[PBEsol] Si at the Σ9 (221)[1-10] symmetric tilt grain boundary in bcc Mo, areal solute density 1.12 atoms/nm² (remark: the same calculation in r2SCAN missed its lab check): segregation energy from its most stable site in bulk Mo (negative if bound) (most stable site) = -1.24 eV